Calculated properties

Mg5Zn4Ga (P4/mmm) was studied in r²SCAN, where its elastic constant (C11) equals 68.0 GPa, its elastic constant (C12) equals 49.4 GPa, its elastic constant (C13) equals 52.0 GPa, its elastic constant (C33) equals 65.1 GPa, its elastic constant (C44) equals 40.8 GPa and its elastic constant (C66) equals 45.2 GPa.